At the r2SCAN+rVV10 level, orthorhombic Fr2PtSb (Amm2) shows a per-atom electron population of the occupied Pt(5d) states of 9.3, a DOS-weighted average of E − EF over occupied Pt 5d states of -2.37 eV, a per-atom electron population of the occupied Sb(5s) states of 1.7, a DOS-weighted average of E − EF over occupied Sb 5s states of -9.06 eV, a per-atom electron population of the occupied Sb(5p) states of 4.0 and a DOS-weighted average of E − EF over occupied Sb 5p states of -2.04 eV.

According to r2SCAN+rVV10, orthorhombic RbHgBrCl2 (Cmcm) has an electron mass parallel to the b-axis of 0.41 m0, a conduction-band effective mass along a of 0.51 m0 and an electron m* (∥ c) of 0.59 m0.

At the r2SCAN level, rhombohedral La6HfO12 (R-3) shows a mean atomic volume of 16.3 Å3/atom.

According to r2SCAN, cubic V6GaSn (Pm-3) has a formation energy per atom of -0.18 eV/atom.